Simulation summary

Q: What does phonons at Γ and the response to a field (r2SCAN) give for In2GeS (space group #33) (temperature: 900, bands: hse06, carriers: holes, doping: 19)?
A: The static permittivity, as AMSET was given it is 16.2 and the polar phonon's effective energy is 32 meV.

Q: What does phonons at Γ and the response to a field (r2SCAN) give for BiCuTe2 (space group P3m1) (temperature: 300, bands: hse06, carriers: holes, doping: 19)?
A: The static permittivity, as AMSET was given it is 112.6 and the polar phonon's effective energy is 13 meV.

Task: estimate the phonons at Γ and the response to a field (r2SCAN+rVV10) result for CuAuAs2Te2 (space group #14).
Answer: static permittivity, as AMSET was given it 31.3 and polar phonon's effective energy 13 meV

Task: estimate the phonons at Γ and the response to a field (r2SCAN+rVV10) result for CdAsP (space group #33) (temperature: 300, bands: hse06, carriers: holes, doping: 19).
Answer: static permittivity, as AMSET was given it 11.6 and polar phonon's effective energy 18 meV

Task: estimate the phonons at Γ and the response to a field (r2SCAN+rVV10) result for Hg2SiTe4 (space group I-4) (temperature: 600, bands: hse06, carriers: electrons, doping: 19).
Answer: static permittivity, as AMSET was given it 17.3 and polar phonon's effective energy 12 meV

Q: What does phonons at Γ and the response to a field (r2SCAN+rVV10) give for Rb2InGaTe4 (space group #121) (temperature: 600, bands: hse06, carriers: electrons, doping: 19)?
A: The static permittivity, as AMSET was given it is 9.3 and the polar phonon's effective energy is 18 meV.

Task: estimate the phonons at Γ and the response to a field (r2SCAN) result for Hg2As3P (space group #4).
Answer: static permittivity, as AMSET was given it 19.7 and polar phonon's effective energy 9 meV

Task: estimate the phonons at Γ and the response to a field (r2SCAN) result for Cu2BeGeS4 (space group #121).
Answer: static permittivity, as AMSET was given it 10.0 and polar phonon's effective energy 50 meV

Q: What does phonons at Γ and the response to a field (r2SCAN+rVV10) give for AuAlSnTe4 (space group #82) (temperature: 600, bands: hse06, carriers: holes, doping: 19)?
A: The static permittivity, as AMSET was given it is 14.3 and the polar phonon's effective energy is 18 meV.

Q: What does phonons at Γ and the response to a field (r2SCAN) give for CdGaSbS (space group #31) (temperature: 900, bands: hse06, carriers: electrons, doping: 19)?
A: The static permittivity, as AMSET was given it is 12.2 and the polar phonon's effective energy is 31 meV.

Q: What does phonons at Γ and the response to a field (r2SCAN) give for BaNb2Te4 (space group #57) (temperature: 600, bands: hse06, carriers: holes, doping: 19)?
A: The static permittivity, as AMSET was given it is 16.8 and the polar phonon's effective energy is 14 meV.

Q: What does phonons at Γ and the response to a field (r2SCAN) give for Na3HTe (space group #62)?
A: The static permittivity, as AMSET was given it is 10.9 and the polar phonon's effective energy is 34 meV.